| Crystal | Space group | Theory | Remark | Result |
|---|---|---|---|---|
| pyrochlore PbSnO3 | - | r²SCAN | - | elastic constant C11 207 GPa; elastic constant C12 102 GPa; elastic constant C44 62.3 GPa |
| Tl3MnBr5 | No. 140 | r²SCAN+U+rVV10 | - | NN Mn–Br separation 2.50 Å; NN Tl–Br separation 3.23 Å |
| CaMgCu | No. 63 | r²SCAN | - | optical dielectric constant (real part, 633 nm) -14; ε_2 at 633 nm 9.3 |
| RaSrCrAmO6 | No. 15 | r²SCAN+U shifted to the HSE06 gap | - | computed onset energy in excess of the band gap E_g 0.65 eV; absorption threshold for vertical transitions at α = 10 μm⁻¹ 2.93 eV; direct absorption coefficient at 589 nm 0.00 per μm; maximum theoretical PV efficiency for a 0.5-micrometer-thick absorber (direct absorption only) 8.3 % |
| BaLaCoO4 | Cm | r²SCAN+U | - | Fermi-level DOS projected onto Ba 5d orbitals (per eV per Ba atom) 0.013; Fermi-level DOS projected onto La 5d orbitals (per eV per La atom) 0.013; Fermi-level DOS projected onto La 4f orbitals (per eV per La atom) 0.005; Fermi-level DOS projected onto Co 3d orbitals (per eV per Co atom) 0.23; Fermi-level DOS projected onto O 2p orbitals (per eV per O atom) 0.13 |
| MgMnSn4 | No. 140 | r²SCAN | - | Fermi-level density of states g(E_F) in the presence of SOC 0.45 per eV per atom |
| RhCu2Al7 | P4/mnc | r²SCAN | - | Fermi-level DOS projected onto Rh 4d orbitals (per eV per Rh atom) 0.16; Fermi-level DOS projected onto Cu 3d orbitals (per eV per Cu atom) 0.068; Fermi-level DOS projected onto Al 3p orbitals (per eV per Al atom) 0.19 |
| HgCo2S4 | No. 227 | r²SCAN | - | formation energy per atom -0.42 eV/atom |
| La2YRu | No. 62 | r²SCAN | - | Ru 4d orbital occupancy per atom 7.4; centroid of the occupied Ru 4d PDOS (E_F = 0) -2.07 eV |
| Rb3NdY2S6 | No. 12 | HSE06 | 4f levels left out | computed energy gap 3.21 eV |
| Ca2P2Se6 | No. 14 | r²SCAN shifted to the HSE06 gap | - | RI at 589 nm (along b) 2.63; refractive index at 589 nm in a direction 22° from the a axis 2.66; RI at 589 nm (12° from the c axis) 2.72 |
| TlAuCl3 | No. 12 | r²SCAN+rVV10 | - | electron effective mass m_e* along the b direction 0.68 mₑ; effective electron mass m*_e (∥ [101]) 1.4 mₑ |
| KPt4Ge4 | No. 97 | r²SCAN | - | bare Drude plasma energy 3.23 eV; minimum unscreened plasma energy over polarizations 3.07 eV; energy of the lowest plasmon mode 11.80 eV; solar absorptance of an opaque sample 55 %; visible transmittance T_vis at a film thickness of 10 nm 19 %; hyperbolic window width 0.00 eV |
| RuPt4 | No. 166 | r²SCAN | - | Ru 4d orbital occupancy per atom 7.1; centroid of the occupied Ru 4d PDOS (E_F = 0) -3.08 eV; Pt 5d orbital occupancy per atom 8.9; centroid of the occupied Pt 5d PDOS (E_F = 0) -3.64 eV |
| Ba2Ag8S7 | No. 31 | r²SCAN | - | EFG tensor eigenvalue V_zz for Ba -3.08 ×10²¹ V/m²; η_Q(Ba) 0.41; Ba quadrupolar coupling magnitude 17.5 MHz; highest Ba NQR frequency 9.01 MHz |
| Ba2Cu2F7 | No. 2 | HSE06 | - | size of the largest magnetic moment inside any copper atomic sphere 0.42 μ_B |
| SrPd4Si12 | No. 204 | r²SCAN | - | average volume per atom 17.4 Å³ per atom |
| Y3Si5 | No. 43 | r²SCAN | - | average Bader volume of Y 15.7 Å^3; average Bader volume of Si 22.9 Å^3 |
| Ni3VSe2S2 | No. 35 | r²SCAN | - | average volume per atom 19.0 Å³ per atom |
| Cu2Ga | No. 189 | r²SCAN | - | worst-axis ρ_0λ 14.7 ×10⁻¹⁶ Ω m² |
| C9H11ClFNPd | No. 2 | r²SCAN+rVV10 shifted to the HSE06 gap | - | absorption threshold for vertical transitions at α = 1 μm⁻¹ 4.29 eV; computed onset energy in excess of the band gap E_g 0.10 eV; absorption threshold for vertical transitions at α = 10 μm⁻¹ 4.95 eV; direct absorption coefficient at 589 nm 0.00 per μm; maximum theoretical PV efficiency for a 0.5-micrometer-thick absorber (direct absorption only) 0.0 % |
| NpPuO4 | R-3m | r²SCAN+U | - | Np 6d orbital occupancy per atom 1.4; barycentre of the filled part of the Np 6d band referenced to the valence band edge E_v -4.33 eV; Np 5f orbital occupancy per atom 3.7; barycentre of the filled part of the Np 5f band referenced to the valence band edge E_v -1.18 eV; Pu 6d orbital occupancy per atom 1.3; barycentre of the filled part of the Pu 6d band referenced to the valence band edge E_v -4.27 eV |
| TlPaVO5 | C2/c | r²SCAN | - | saturation magnetization 0.085 T |
| Sc2Ir3Ga | No. 194 | r²SCAN | - | plasma frequency 2.81 eV; rms Fermi velocity ⟨v_F²⟩^(1/2) 3.40 ×10⁵ m/s; electrical resistivity times electron MFP 23.7 ×10⁻¹⁶ Ω m²; smallest intraband plasma frequency 2.68 eV; largest principal plasma frequency 3.06 eV; product of resistivity and electron mean free path along the most favourable axis 22.8 ×10⁻¹⁶ Ω m² |